Calculated properties

r2SCAN ΔSCF on r2SCAN+rVV10 geometries gives a surface Ta atom (bonded to 10 Ta, and to O of the adsorbate; level with the adsorbate-free surface's top heavy atom; one of 4 alike) beside intact adsorbed Mo(CO)6 on adsorbate-free Ta(110) (at a coverage of 0.81/nm²) (remark: its lab check passed, but had no case like this) a Ta 4f7/2 binding energy (referenced to the Fermi level, calibrated to one measured line) of 22.19 eV, a Ta 4f7/2 core-level shift with respect to the substrate line of 0.62 eV, a Ta 4f7/2 initial-state shift vs. the substrate line of 0.75 eV and a final-state relaxation term in BE(Ta 4f7/2) − BE(substrate Ta 4f7/2) of -0.13 eV.